DFT results

When Y substituting for Sr in Sr4SbAs [P4/mmm] (1 in 16) is calculated with WC (remark: doubtful: it includes the strain energy of another functional's geometry), the ΔE_sub is -0.18 eV. We ran DFT-HSE06 on MoRu₂Ni₂ (1 1 0) [I4mm] (5.5 Å thick film) and found that its electronic density of states near the Fermi level (within about 0.2 eV) is 0.764 states/eV per atom. When a neutral vacant Ga site in MgGaSnN₃ [Cc] (supercell size: 36 atoms) is calculated with DFT-r2SCAN, the average outward breathing displacement of the defect's nearest neighbours is 0.212 Å and the maximum host-atom displacement is 0.263 Å. We ran DFT-HSE06 on Mg₃Hf₂ (112̄0) [R3̄m] (7.9 Å thick film) and found that its calculated bandgap energy is 0.00 eV. We ran DFT-r2SCAN on CsFeMo₂O₈ [P3̄] (remark: not the ground state) and found that its unit-cell edge length a is 5.563 Å and its c is 8.222 Å. When SrCa₂Mg₂Ga₂ [R3̄m] is calculated with DFT-PBEsol, the lowest zone-center optical phonon frequency (negative if imaginary) is 72.98 cm-1. When a neutral Ru-on-Ge antisite defect in YRu₂GeC [Cmcm] (30-atom simulation cell, with respect to the elemental phases) is calculated with PET-MAD-S 1.6 (machine-learned potential), the defect formation energy is 1.70 eV. We ran DFT-HSE06 on a Ga atom occupying a Sn lattice site in LiScPdSn [F4̄3m] (site fraction 1/8) and found that its calculated largest gap near EF is 0.531 eV and its calculated highest occupied to lowest unoccupied eigenvalue gap is 0.000 eV. When a (110) film of Ni₂CuSb (approximately 10 Å thick, with Au on the outermost Cu sites) is calculated with DFT (LDA), the workfunction is 4.88 eV. When Ru₂ZnAl₃ (1 0 1) [P4/mmm] (11.7 Å thick film) is calculated with DFT-HSE06, the calculated bandgap energy is 0.00 eV. We ran DFT-HSE06 on La₂AsSe (1 1 0) [P4/mmm] (15.2 Å thick film) (remark: doubtful) and found that its electronic density of states near the Fermi level (within about 0.2 eV) is 0.346 states/eV per atom. We ran HSE03+SOC on TiIrPt (112̄0) [P6₃/mmc] (8.7 Å thick film) and found that its calculated bandgap energy is 0.00 eV. We ran HISS on a (100) film of FeSb₂O₆ (approximately 9 Å thick, with S on the outermost O sites) (remark: doubtful: the run may have ended in a false, metastable or unconverged electronic or spin state) and found that its largest single-site spin moment (m_max) is 4.234 Bohr magnetons. When TlCrOsO₆ [P312] is calculated with DFT-HSE06, the calculated bandgap energy is 0.00 eV. We ran DFT-PBEsol on LaNi4In6 [I-42m] and found that its E_form is -0.33 eV per atom. When the (100) surface of In2AsSb [C2/m] (13.5 Å film) is calculated with HSEsol, the workfunction is 4.17 eV. When AgAuS₂ (0 1 0) [C2/m] (7.2 Å thick film) is calculated with DFT-HSE06, the electronic density of states near the Fermi level (within about 0.2 eV) is 0.360 states/eV per atom. We ran DFT-HSE06 on a (110) film of ZrAu₂Ga (slab thickness of about 9 Å) and found that its calculated bandgap energy is 0.00 eV. When Hf₄FePt (1 0 1) [P4/mcc] (6.3 Å thick film) is calculated with DFT-PBEsol, the electronic density of states near the Fermi level (within about 0.2 eV) is 1.137 states/eV per atom. We ran DFT-PBEsol on RbH₄VO₂F₄ [C2/c] and found that its largest single-site spin moment (m_max) is 1.585 Bohr magnetons. When a Pb atom occupying a Ge lattice site in V₆AlGe [Pm3̄] (site fraction 1/4) is calculated with DFT-r2SCAN, the electronic density of states near the Fermi level (within about 0.4 eV) is 1.154 states/eV per atom, the spin polarisation in the vicinity of the Fermi level is -16.28 %, the total magnetic moment per cell is 9.696 Bohr magnetons and the largest single-site spin moment (m_max) is 0.454 Bohr magnetons. We ran DFT-PBEsol on Zr₄CoPt (1 0 1) [P4/mcc] (8.3 Å thick film) and found that its electronic density of states near the Fermi level (within about 0.2 eV) is 1.145 states/eV per atom. When a (100) film of Fe₃Pt (approximately 7 Å thick, with Mn on the outermost Fe sites) is calculated with DFT-HSE06, the calculated bandgap energy is 0.00 eV. We ran DFT-r2SCAN on a Mo atom occupying a Ti lattice site (site 2 of 4) in Ti₇CuAl₆ [P2/m] (site fraction 1/14) and found that its ΔE_sub is 0.33 eV. We ran DFT-HSE06 on K₄MnBr₆ [R3̄c] and found that its unit-cell edge length a is 12.78 Å and its c is 15.74 Å. In experiments on it, a = 12.68, c = 15.53 Å (K4CdCl6 type, X-ray powder diffraction). We ran DFT-PBEsol on Sn₄S₅ [I4/m] and found that its calculated bandgap energy is 0.00 eV. We ran DFT-HSE06 on HfZr₂Ag (1 1 0) [P4/mmm] (6.7 Å thick film) and found that its workfunction is 3.83 eV. We ran DFT-PBEsol on CaCuPtGe₂ (1 0 0) [I4̄m2] (6.3 Å thick film) and found that its surface formation energy is 1.12 J/m2. When RhAl₈ (1 0 0) [I4/mmm] (12.6 Å thick film) is calculated with DFT-PBEsol, the electronic density of states near the Fermi level (within about 0.2 eV) is 0.472 states/eV per atom. When Ca₃Pd [Pnma] is calculated with DFT-PBEsol, the electronic density of states near the Fermi level (within about 0.4 eV) is 0.665 states/eV per atom. We ran DFT-r2SCAN on a neutral vacant Ge site in Co₇Ge [Pmm2] (32-atom simulation cell, Ge-rich chemical potentials) and found that its defect formation energy is 1.82 eV. We ran DFT (LDA) on SrPdAuSn₂ (1 0 0) [P4/nmm] (7.0 Å thick film) and found that its electronic density of states near the Fermi level (within about 0.2 eV) is 0.512 states/eV per atom.